Simulation summary

Au11In9 (space group No. 12) by DFT-r2SCAN → density of states at the Fermi level with spin-orbit coupling 0.27 per eV per atom
Sr6AsS4 (space group Cmcm) by r2SCAN+rVV10 → volume 29.4 Å³ per atom
KNaSnF6 (space group No. 149) by DFT-r2SCAN → formation energy -2.95 eV atom⁻¹
SrMg2Zn2 (space group No. 12) by DFT-r2SCAN → abs(C_Q) for Mg 6.66 MHz, highest pure quadrupole resonance frequency of magnesium 1.99 MHz, V_zz(Zn) 5.02 ×10²¹ V/m², Zn quadrupolar asymmetry parameter η_Q 0.18, abs(C_Q) for Zn 14.8 MHz, highest pure quadrupole resonance frequency of zinc 4.42 MHz
rhombohedral K2LiAlF6 by DFT-r2SCAN → E_above_hull 5 meV/atom, cohesive energy per atom 4.70 eV atom⁻¹, crystallographic density D_x 3.04 g/cm³ [experiment: K2LiAlF6 (high-temperature form, P3m1): density 2.998 g/cm³ (single crystal, X-ray density, X-ray diffraction)]
Ba3Sn2P4 (space group No. 14) by r2SCAN+SOC → spin-splitting energy ΔE (VB) 0.00 meV, k-linear spin-splitting coefficient of the valence band 0.00 eV Å, conduction-band spin splitting 0.00 meV, conduction-band spin-splitting coefficient α 0.00 eV Å
NaP5 (space group No. 62) by DFT-r2SCAN → volume 21.1 Å³ per atom
YTa7O19 (space group No. 188) by r2SCAN shifted to the HSE06 gap → long-wavelength refractive index 2.15, electronic contribution to the dielectric constant 4.62, real refractive index (589 nm) 2.20, long-wavelength birefringence 0.060, optical anisotropy Δn (589 nm) 0.070, ν_d 29
SrYbI2F2 (space group P4mm) by r2SCAN+rVV10 shifted to the HSE06 gap → energy at which direct absorption first reaches 1 per micrometre 3.59 eV, calculated E_onset − E_g 0.33 eV, energy at which direct absorption first reaches 10 per micrometre 4.25 eV, 589 nm absorption coefficient due to k-conserving transitions 0.00 per μm, ideal solar cell efficiency η (thickness L = 0.5 μm, direct absorption) 1.2 %
NiCu (space group Pmmn) by DFT-r2SCAN → abs(C_Q) for Cu 2.18 MHz, highest pure quadrupole resonance frequency of copper 1.09 MHz
MnPt2O6 (space group No. 162) by DFT-r2SCAN → average Mn Bader charge 1.97 e, average Pt Bader charge 1.70 e, average O Bader charge -0.90 e
PtIrI6Br (space group No. 149) by r2SCAN+rVV10 → E_above_hull 70 meV/atom, cohesive energy per atom 2.80 eV atom⁻¹, crystallographic density D_x 6.26 g/cm³, heat of formation with spin-orbit effects included -0.114 eV atom⁻¹
ScZn2Si (space group No. 123) by DFT-r2SCAN (remark: metallic, and in good metals electrons carry most of the heat) → κ_el at 300 K from the Wiedemann–Franz relation 74 W/(m K), bulk modulus divided by modulus of rigidity 1.34, longitudinal wave speed c_L 5.98 km s⁻¹, transverse speed of sound 3.66 km s⁻¹, average sound speed v_avg 4.04 km s⁻¹, characteristic Debye temperature Θ 480 K, glass limit of κ_lat 1.2 W/(m K)
BaZrGe3O9 (space group No. 188) by DFT-r2SCAN → m_e* (DOS) 0.49 m_0, effective DOS N_c (T = 300 K) 8.7e+18 cm^-3, energy distance from the lowest conduction band to the next 1.16 eV, hole effective mass m_p* 4.3 m_0, hole density-of-states effective mass 8.6 m_0, 300 K effective density of valence-band states N_V 6.3e+20 cm^-3
Sr2PtCuGa4 (space group No. 38) by DFT-r2SCAN → plasma energy 4.39 eV, √⟨v_F²⟩ 6.13 ×10⁵ m/s, ρλ 16.8 ×10⁻¹⁶ Ω m², ħω_p,min 3.60 eV, largest principal value of ω_p 5.14 eV, electrical resistivity times electron mean free path (ρ·λ) for transport along the best axis 13.1 ×10⁻¹⁶ Ω m²
half-Heusler MnCuSb by DFT-r2SCAN (remark: metallic, and in good metals electrons carry most of the heat) → κ_e at 300 K (Wiedemann–Franz, PBEsol) 11 W/(m K), bulk modulus divided by modulus of rigidity 2.13, longitudinal wave speed c_L 4.39 km s⁻¹, transverse speed of sound 2.36 km s⁻¹, average sound speed v_avg 2.64 km s⁻¹, characteristic Debye temperature Θ 295 K, glass limit of κ_lat 0.72 W/(m K)
Ca4SiP4 (space group No. 218) by DFT-r2SCAN → m_e* (DOS) 1.7 m_0, effective DOS N_c (T = 300 K) 5.4e+19 cm^-3, energy distance from the lowest conduction band to the next 0.00 eV, hole effective mass m_p* 1.3 m_0, hole density-of-states effective mass 2.3 m_0, 300 K effective density of valence-band states N_V 8.9e+19 cm^-3
Y2Ni3B6 (space group No. 65) by DFT-r2SCAN → Y 4d orbital occupancy per atom 2.0, occupied Y 4d band center relative to the Fermi level -3.72 eV, Ni 3d orbital occupancy per atom 8.7, occupied Ni 3d band center relative to the Fermi level -2.61 eV, B 2p orbital occupancy per atom 2.6, occupied B 2p band center relative to the Fermi level -4.22 eV
Sr2RhPdAl6 (space group No. 166) by DFT-r2SCAN → V_zz(Sr) -5.61 ×10²¹ V/m², Sr quadrupolar asymmetry parameter η_Q 0.00, abs(C_Q) for Sr 41.4 MHz, highest pure quadrupole resonance frequency of strontium 6.90 MHz, V_zz(Rh) 2.15 ×10²¹ V/m², Rh quadrupolar asymmetry parameter η_Q 0.00
CaMgSe2 (space group No. 166) by DFT-r2SCAN → abs(C_Q) for Mg 0.689 MHz, highest pure quadrupole resonance frequency of magnesium 0.207 MHz, V_zz(Se) -1.18 ×10²¹ V/m², Se quadrupolar asymmetry parameter η_Q 0.00
Ra2ScIrO6 (space group No. 225) by DFT-HSE06 → calculated band gap 0.77 eV
CsGdBeTe3 (space group No. 63) by DFT-HSE06 → calculated min. direct gap 2.09 eV, calculated electronic band gap E_g with SOC included 1.78 eV
BaBSe3 (space group No. 14) by DFT-HSE06 → calculated min. direct gap 2.19 eV, calculated electronic band gap E_g with SOC included 2.10 eV
RbK2HfI8 (space group No. 10) by r2SCAN+rVV10 → nearest-neighbour bond length d(Hf–I) 2.83 Å, minimum I–I interatomic distance 3.34 Å, nearest-neighbour bond length d(K–I) 3.36 Å, nearest-neighbour bond length d(Rb–I) 3.83 Å
MgPt2In4 (space group No. 166) by DFT-r2SCAN → average Mg Bader charge 1.49 e, average Pt Bader charge -1.59 e, average In Bader charge 0.42 e
Lu2CTe (space group P63/mmc) by DFT-r2SCAN → density of states at the Fermi level with spin-orbit coupling 0.12 per eV per atom
Sc12Cr5C15 (space group No. 189) by DFT-r2SCAN → D(E_F) 0.26 per eV per atom
BaGa4Te7 (space group No. 31) by r2SCAN+rVV10 → hole effective mass along the b axis 0.31 m_0, hole effective mass along [100] 2.6 m_0, effective mass of holes in the c direction 3.1 m_0
Rb2Cd2Te2S (space group C2/m) by r2SCAN+rVV10 → Rb 4p orbital occupancy per atom 6.0, normalized first moment of the occupied Rb 4p projected density of states about the VBM -10.58 eV, Cd 4d orbital occupancy per atom 10, normalized first moment of the occupied Cd 4d projected density of states about the VBM -8.07 eV, Te 5s orbital occupancy per atom 1.9, normalized first moment of the occupied Te 5s projected density of states about the VBM -10.23 eV
NiPd5Al6 (space group Immm) by DFT-r2SCAN → average Ni Bader charge -1.51 e, average Pd Bader charge -1.86 e, average Al Bader charge 1.80 e
SrRu2GeAs (space group I4mm) by DFT-r2SCAN → nearest-neighbour bond length d(Ru–As) 2.42 Å, nearest-neighbour bond length d(Ru–Ge) 2.43 Å, nearest-neighbour bond length d(Sr–As) 3.35 Å
Tl2Y2Te3Se (space group P3m1) by r2SCAN+rVV10 → E(VB) − E(VB−1) 0.54 eV